tetragonal BaLaCuO4 (I4mm) by DFT-HSE06 => calculated smallest direct band-gap energy E_g,dir 1.91 eV
cubic Rb4LiAg3F12 (Im-3m) by DFT-r2SCAN => Li quadrupolar coupling magnitude 0.089 MHz, highest NQR transition frequency for Li 0.045 MHz, main component V_zz of the EFG tensor at Ag -14.7 ×10²¹ V/m², EFG asymmetry (Ag) 0.08